| formula | system | functional | remark | result |
|---|---|---|---|---|
| isolated He atom on suspended monolayer h-BN with one N monovacancy | the relaxed defect's two sides differ, and one is called the upper | transition-state theory on rev-vdW-DF2 on r²SCAN+rVV10 geometries | not checked against measurements; rough, by a factor of ten or more; no tunnelling | log10(rate/s⁻¹) for single-pore barrier crossing from the gas (p = 1 bar, T = 25 °C) -55.5; log10(rate/s⁻¹) for single-pore barrier crossing from the gas (p = 1 bar, T = 400 °C) -20.9 |
| one He atom on free-standing graphene with a divacancy | - | transition-state theory on r²SCAN+rVV10 | not checked against measurements; rough, by a factor of ten or more; no tunnelling | log10(rate/s⁻¹) for single-pore barrier crossing from the gas (p = 1 bar, T = 25 °C) -45.4; log10 A (through-sheet barrier-crossing prefactor A in s⁻¹ per opening, from gas at 1 bar, 25 °C) 5.3; log10(rate/s⁻¹) for single-pore barrier crossing from the gas (p = 1 bar, T = 400 °C) -16.4; log10 A (through-sheet barrier-crossing prefactor A in s⁻¹ per opening, from gas at 1 bar, 400 °C) 6.1 |
| one H2O molecule on free-standing monolayer h-BN with a six-atom hole (one ring) whose 6 rim atoms each carry one H | - | transition-state theory on RPBE-D3(0) on r²SCAN+rVV10 geometries | not checked against measurements; rough, by a factor of ten or more; no tunnelling | log10(rate/s⁻¹) for single-pore barrier crossing from the gas (p = 1 bar, T = 25 °C) -6.1; log10(rate/s⁻¹) for single-pore barrier crossing from the gas (p = 1 bar, T = 400 °C) 0.2 |
| one He atom on free-standing pristine monolayer 1T-PtSe2 | - | transition-state theory on r²SCAN+rVV10 | not checked against measurements; bonds of the sheet break open; rough, by a factor of ten or more; no tunnelling | log10(rate/s⁻¹) for single-pore barrier crossing from the gas (p = 1 bar, T = 25 °C) -65.2; log10 A (through-sheet barrier-crossing prefactor A in s⁻¹ per opening, from gas at 1 bar, 25 °C) 5.8; log10(rate/s⁻¹) for single-pore barrier crossing from the gas (p = 1 bar, T = 400 °C) -25.2; log10 A (through-sheet barrier-crossing prefactor A in s⁻¹ per opening, from gas at 1 bar, 400 °C) 6.3 |
| isolated Ne atom on suspended monolayer h-BN with one N monovacancy | the relaxed defect's two sides differ, and one is called the upper | transition-state theory on rev-vdW-DF2 on r²SCAN+rVV10 geometries | not checked against measurements; rough, by a factor of ten or more; no tunnelling | log10(rate/s⁻¹) for single-pore barrier crossing from the gas (p = 1 bar, T = 25 °C) -95.1; log10(rate/s⁻¹) for single-pore barrier crossing from the gas (p = 1 bar, T = 400 °C) -38.8 |
| atomic hydrogen (one atom) on free-standing perfect graphene | - | transition-state theory on RPBE-D3(0) on r²SCAN+rVV10 geometries | not checked against measurements; the atom probably desorbs more easily than it passes; rough, by a factor of ten or more; no tunnelling | log10 of the jump frequency in s⁻¹ from the landing site over the through-membrane barrier at 25 °C -56.4; log10 of the jump frequency in s⁻¹ from the landing site over the through-membrane barrier at 400 °C -17.5 |
| one Ne atom on free-standing monolayer 1H-MoS2 with O in place of one S of the upper face | - | transition-state theory on HSE06-D3(BJ) on r²SCAN+rVV10 geometries | not checked against measurements; bonds of the sheet break open; new bonds form within the sheet; assumes that the spin changes freely; rough, by a factor of ten or more; no tunnelling | log10(rate/s⁻¹) for single-pore barrier crossing from the gas (p = 1 bar, T = 25 °C) -134.5; log10(rate/s⁻¹) for single-pore barrier crossing from the gas (p = 1 bar, T = 400 °C) -56.1 |
| one Si atom on free-standing monovacancy (V_C) graphene | - | transition-state theory on RPBE-D3(0) on r²SCAN+rVV10 geometries | not checked against measurements; only between two bound sites, not for getting free; rough, by a factor of ten or more; no tunnelling | log10 of the jump frequency in s⁻¹ from the landing site over the through-membrane barrier at 25 °C -9.2; log10 of the jump frequency in s⁻¹ from the landing site over the through-membrane barrier at 400 °C 3.1 |
| single Xe atom on freestanding graphene with a pore formed by removing one C₆ ring and replacing the 6 edge atoms with O | - | transition-state theory on rev-vdW-DF2 on r²SCAN+rVV10 geometries | not checked against measurements; rough, by a factor of ten or more; no tunnelling | log10(rate/s⁻¹) for single-pore barrier crossing from the gas (p = 1 bar, T = 25 °C) -19.8; log10(rate/s⁻¹) for single-pore barrier crossing from the gas (p = 1 bar, T = 400 °C) -5.6 |
| one He atom on free-standing monolayer 1H-MoS2 with one S vacancy in the upper face | - | transition-state theory on HSE06-D3(BJ) on r²SCAN+rVV10 geometries | not checked against measurements; rough, by a factor of ten or more; no tunnelling | log10(rate/s⁻¹) for single-pore barrier crossing from the gas (p = 1 bar, T = 25 °C) -81.2; log10(rate/s⁻¹) for single-pore barrier crossing from the gas (p = 1 bar, T = 400 °C) -32.3 |
| one CH4 molecule + free-standing holey graphene (ten-atom vacancy of two fused rings, 8 rim atoms each decorated with a single H) | - | transition-state theory on rev-vdW-DF2 on r²SCAN+rVV10 geometries | not checked against measurements; rough, by a factor of ten or more; no tunnelling | log10(rate/s⁻¹) for single-pore barrier crossing from the gas (p = 1 bar, T = 25 °C) -0.7; log10(rate/s⁻¹) for single-pore barrier crossing from the gas (p = 1 bar, T = 400 °C) 3.6 |
| one F atom on free-standing pristine monolayer h-BN | - | transition-state theory on HSE06-D3(BJ) on r²SCAN+rVV10 geometries | not checked against measurements; bonds of the sheet break open; the atom probably desorbs more easily than it passes; rough, by a factor of ten or more; no tunnelling | log10 of the jump frequency in s⁻¹ from the landing site over the through-membrane barrier at 25 °C -75.8; log10 of the jump frequency in s⁻¹ from the landing site over the through-membrane barrier at 400 °C -26.6 |
| one He atom on free-standing pristine monolayer 1H-TaS2 | - | transition-state theory on rev-vdW-DF2 | not checked against measurements; rough, by a factor of ten or more; no tunnelling | log10(rate/s⁻¹) for single-pore barrier crossing from the gas (p = 1 bar, T = 25 °C) -48.8; log10 A (through-sheet barrier-crossing prefactor A in s⁻¹ per opening, from gas at 1 bar, 25 °C) 5.8; log10(rate/s⁻¹) for single-pore barrier crossing from the gas (p = 1 bar, T = 400 °C) -17.9; log10 A (through-sheet barrier-crossing prefactor A in s⁻¹ per opening, from gas at 1 bar, 400 °C) 6.3 |
| isolated Ar atom on suspended monolayer h-BN with one N monovacancy | the relaxed defect's two sides differ, and one is called the upper | transition-state theory on RPBE-D3(0) on r²SCAN+rVV10 geometries | not checked against measurements; rough, by a factor of ten or more; no tunnelling | log10(rate/s⁻¹) for single-pore barrier crossing from the gas (p = 1 bar, T = 25 °C) -146.9; log10(rate/s⁻¹) for single-pore barrier crossing from the gas (p = 1 bar, T = 400 °C) -61.9 |
| one Kr atom on free-standing monolayer h-BN with a ten-atom hole (two fused rings) whose 8 rim atoms each carry one H | the relaxed defect's two sides differ, and one is called the upper | transition-state theory on RPBE-D3(0) on r²SCAN+rVV10 geometries | not checked against measurements; rough, by a factor of ten or more; no tunnelling | log10(rate/s⁻¹) for single-pore barrier crossing from the gas (p = 1 bar, T = 25 °C) 4.3; log10(rate/s⁻¹) for single-pore barrier crossing from the gas (p = 1 bar, T = 400 °C) 5.4 |
| one He atom on free-standing pristine monolayer 1H-WSe2 | - | transition-state theory on HSE06-D3(BJ) on r²SCAN+rVV10 geometries | not checked against measurements; the top may be in a higher spin state; rough, by a factor of ten or more; no tunnelling | log10(rate/s⁻¹) for single-pore barrier crossing from the gas (p = 1 bar, T = 25 °C) -80.2; log10(rate/s⁻¹) for single-pore barrier crossing from the gas (p = 1 bar, T = 400 °C) -31.8 |